| Crystal | Space group | System | Method | Remark | Lattice constant a [Å] |
|---|---|---|---|---|---|
| CuSbF6 | P-31c | Cd substituting for Cu, 1 in 6 | r2SCAN | doubtful: two programs disagree under PBEsol | 5.193 |